{"formula": "ditantalum silicide", "sg": "Pnma, #62", "case": "spin-orbit: if heavy", "xc": "Ziman's formula (on r²SCAN's electron-phonon coupling, with PBEsol's spin-orbit correction)", "rise of the phonon-limited resistivity with temperature at 300 K [% per K]": 0.369}